an O vacancy holding one H in amorphous In-Ga oxide (In:Ga = 2:1), mean over sites by DFT (r2SCAN) (remark: a learned potential made the glass; not checked against measurements; in r2SCAN it would probably ionise first at some sites) → lowest single-hop barrier (charge +1, H moves among the metals) 1.72 eV, lowest single-hop barrier (charge +1, from H on metal to a hydroxyl) 1.23 eV
V_O+H complex in a-InZnO with In:Zn = 1:1, mean across sites by DD-PBE0 (remark: a learned potential made the glass; not checked against measurements; only 9 of 21 sites gave a value; in r2SCAN it would probably ionise first at some sites) → lowest single-hop barrier (charge +1, H moves among the metals) 1.39 eV
an O vacancy holding two H in amorphous In-Ga-Zn oxide (In:Ga:Zn = 3:2:1), mean over sites by DD-PBE0 (remark: a learned potential made the glass; not checked against measurements; in r2SCAN it would probably ionise first at some sites; a larger cell would probably lower r2SCAN's barrier at some sites) → lowest single-hop barrier (charge 0, from two H on metals to H2) 1.37 eV
an O vacancy holding one H in amorphous In-Ga oxide (In:Ga = 3:1), mean over 3 sites with 1 In + 2 Ga around the site by hybrid DFT (HSE06) (remark: a learned potential made the glass; not checked against measurements; in r2SCAN it would probably ionise first at some sites) → lowest single-hop barrier (charge +1, from H on metal to a hydroxyl) 1.01 eV, lowest single-hop barrier (charge +1, H moves among the metals) 1.12 eV
hydrogen-occupied oxygen vacancy (one H) in a-In-Ga-Zn-O, metal atomic ratio In:Ga:Zn = 5:1:3, mean across sites by DD-PBE0 (remark: a learned potential made the glass; not checked against measurements; in r2SCAN it would probably ionise first at some sites) → lowest single-hop barrier (charge +1, H moves among the metals) 1.80 eV, lowest single-hop barrier (charge +1, from H on metal to a hydroxyl) 1.33 eV
H at an interstitial site in amorphous In-Zn oxide (In:Zn = 5:1 at. ratio), mean across sites by DD-PBE0 (remark: a learned potential made the glass; not checked against measurements; in r2SCAN it would probably ionise first at some sites; a larger cell would probably lower r2SCAN's barrier at some sites) → lowest single-hop barrier (charge -1, H moves among the metals) 0.83 eV
an O vacancy in amorphous InGaZnO4 (cooled at 270 K/ps), mean over sites by hybrid DFT (HSE06) (remark: a learned potential made the glass; not checked against measurements) → lowest single-hop barrier (charge +2, the vacancy moves) 0.68 eV
H interstitial in 5:1:6 (In:Ga:Zn) amorphous In-Ga-Zn oxide, mean for 7 sites with 1 indium and 2 zinc next to the hydroxyl oxygen by hybrid DFT (HSE06) (remark: a learned potential made the glass; not checked against measurements) → lowest single-hop barrier (charge +1, the proton moves to another O) 0.78 eV
interstitial H in amorphous In-Ga-Zn oxide (In:Ga:Zn = 1:2:1), mean over 8 sites with 1 Ga + 1 Zn around the site by hybrid DFT (HSE06) (remark: a learned potential made the glass; not checked against measurements; in r2SCAN it would probably ionise first at some sites) → lowest single-hop barrier (charge -1, H moves among the metals) 0.79 eV
an O vacancy in amorphous In-Ga-Zn oxide (In:Ga:Zn = 2:1:3), mean over sites by DD-PBE0 (remark: a learned potential made the glass; not checked against measurements) → lowest single-hop barrier (charge +2, the vacancy moves) 0.55 eV
missing oxygen atom in amorphous Ga-Zn oxide with an Ga-to-Zn atomic ratio of 1:5, mean across sites by HISS (remark: a learned potential made the glass; not checked against measurements) → lowest single-hop barrier (charge +2, the vacancy moves) 0.86 eV
O vacancy in amorphous In–Ga–Zn–O with a cation ratio In:Ga:Zn of 10:1:1, 3 sites averaged, 2 In and 1 Zn around the O site by hybrid DFT (HSE06) (remark: a learned potential made the glass; not checked against measurements) → lowest single-hop barrier (charge +2, the vacancy moves) 0.53 eV
interstitial H2 in amorphous InGaZnO_x (In:Ga:Zn = 3:1:2), mean of void-adjacent sites by HSE06 (relaxed in HSE06) (remark: a learned potential made the glass; not checked against measurements) → lowest single-hop barrier (charge 0, from H2 to one H on metal and a hydroxyl) 0.57 eV, lowest single-hop barrier (charge 0, H2 moves to another place) 0.94 eV
V_O filled by two H in amorphous In-Ga-Zn-O, In:Ga:Zn = 4:1:1, mean across sites by HISS (remark: a learned potential made the glass; not checked against measurements; in r2SCAN it would probably ionise first at some sites; a larger cell would probably lower r2SCAN's barrier at most sites) → lowest single-hop barrier (charge 0, from two H on metals to H2) 1.64 eV
V_O+H complex in a-InZnO with In:Zn = 2:1, mean across sites by HISS (remark: a learned potential made the glass; not checked against measurements; in r2SCAN it would probably ionise first at some sites) → lowest single-hop barrier (charge +1, from H on metal to a hydroxyl) 1.39 eV, lowest single-hop barrier (charge +1, H moves among the metals) 1.32 eV
missing oxygen atom in amorphous Ga-Zn oxide with an Ga-to-Zn atomic ratio of 5:1, mean across sites by HSE06 (relaxed in HSE06) (remark: a learned potential made the glass; not checked against measurements; only 4 of 32 sites gave a value; in r2SCAN it would probably ionise first at some sites) → lowest single-hop barrier (charge 0, the O about it rearrange, while its electrons stay on the same two metals) 1.26 eV
interstitial H in amorphous In-Zn oxide (In:Zn = 1:5), mean over sites by hybrid DFT (HSE06) (remark: a learned potential made the glass; not checked against measurements; in r2SCAN it would probably ionise first at some sites; a larger cell would probably lower r2SCAN's barrier at some sites) → lowest single-hop barrier (charge -1, H moves among the metals) 0.98 eV
H at an interstitial site in amorphous Ga-Zn oxide (Ga:Zn = 1:1 at. ratio), mean across sites by DD-PBE0 (remark: a learned potential made the glass; not checked against measurements; in r2SCAN it would probably ionise first at some sites; a larger cell would probably lower r2SCAN's barrier at some sites) → lowest single-hop barrier (charge -1, from H on metal to a hydroxyl) 1.50 eV
H interstitial in 2:2:1 (In:Ga:Zn) amorphous In-Ga-Zn oxide, mean for 3 sites with 1 indium and 1 zinc next to the hydroxyl oxygen by hybrid DFT (HSE06) (remark: a learned potential made the glass; not checked against measurements) → lowest single-hop barrier (charge +1, the proton moves to another O) 0.70 eV
H interstitial in 4:2:3 (In:Ga:Zn) amorphous In-Ga-Zn oxide, mean across sites by HSE06 (relaxed in HSE06) (remark: a learned potential made the glass; not checked against measurements; in r2SCAN it would probably ionise first at some sites) → lowest single-hop barrier (charge -1, H moves among the metals) 0.78 eV
V_O filled by two H in amorphous In-Ga-Zn-O, In:Ga:Zn = 1:4:1, mean across sites by HSE06 (relaxed in HSE06) (remark: a learned potential made the glass; not checked against measurements) → lowest single-hop barrier (charge 0, H moves among the metals) 0.91 eV, lowest single-hop barrier (charge 0, from two H on metals to one H on metal and a hydroxyl) 1.11 eV, lowest single-hop barrier (charge 0, from two H on metals to H2) 1.46 eV
V_O filled by two H in amorphous In-Ga-Zn-O, In:Ga:Zn = 2:1:2, mean across sites by HSE06 (relaxed in HSE06) (remark: a learned potential made the glass; not checked against measurements) → lowest single-hop barrier (charge 0, H moves among the metals) 0.55 eV
H at an interstitial site in amorphous In-Zn oxide (In:Zn = 1:3 at. ratio), average, 4 sites, each with 1 In + 2 Zn around it by hybrid DFT (HSE06) (remark: a learned potential made the glass; not checked against measurements; in r2SCAN it would probably ionise first at some sites; a larger cell would probably lower r2SCAN's barrier at some sites) → lowest single-hop barrier (charge -1, H moves among the metals) 1.04 eV
hydrogen-occupied oxygen vacancy (one H) in a-In-Ga-Zn-O, metal atomic ratio In:Ga:Zn = 2:1:1, mean across sites by DFT (r2SCAN) (remark: a learned potential made the glass; not checked against measurements) → lowest single-hop barrier (charge +1, from H on metal to a hydroxyl) 1.18 eV, lowest single-hop barrier (charge +1, H moves among the metals) 1.69 eV